Computed values

At the GGA-PBEsol level, the (100) surface plane of orthorhombic SbGa2P2As (No. 44) (d_slab = 7.8 Å) shows an ionization potential of 4.83 eV. At the r²SCAN level, the (11-20) surface plane of rhombohedral PtAgCu3 (No. 160) (d_slab = 8.2 Å) shows a work function Φ of 4.42 eV. At the HSE06@PBE level, the (11-20) surface plane of rhombohedral CdPbSSe (No. 160) (d_slab = 4.1 Å) shows an ionization potential of 5.62 eV. According to PET-OMat-S (machine-learned potential), trigonal MoSi3C4 (No. 156) has a Voigt–Reuss–Hill shear modulus of 113.3 GPa, a Young's modulus (Voigt–Reuss–Hill average) of 287.1 GPa, a stiffness matrix element C11 of 382.6 GPa, a stiffness matrix element C12 of 133.0 GPa, a stiffness matrix element C13 of 89.13 GPa and a stiffness matrix element C33 of 457.0 GPa. At the r²SCAN level, a neutral O vacancy (next to 4 Ti) in Hf3Ti3N4O6 (Amm2) (48-atom cell) shows a mean outward NN displacement Δr around the defect of 0.084 angstrom and a largest displacement magnitude among host-lattice atoms of 0.119 angstrom. According to r²SCAN, the (11-20) surface plane of O3-type NaCoO2 (d_slab = 10.1 Å) has a surface energy γ of 2.06 J/m². At the PBE+D3 level, monoclinic Bi3SbS3Te3 (No. 8) shows an E_form of -0.26 eV atom⁻¹. According to GGA-PBEsol, orthorhombic Ti2ZrVGe2Si6 (No. 21) has an E_form of -0.56 eV atom⁻¹. At the GGA-PBE level, CuAu-ordered AlGaN2 shows a V/N of 11.2 Å³/atom. According to GGA-PBE, a neutral O interstitial defect (O_i) in L10 PdPt (Pt-rich case, periodic cell with 32 atoms) (remark: doubtful: it includes the strain energy of another functional's geometry) has a defect formation energy of 1.64 eV. According to GGA-PBE, BaCdOSe (Pm) has an orientationally averaged effective hole mass (harmonic average) of 0.367 m_e. At the SCAN level, a sheet of Al2Ga4Se5S (remark: doubtful) shows an electron affinity χ of 3.62 eV.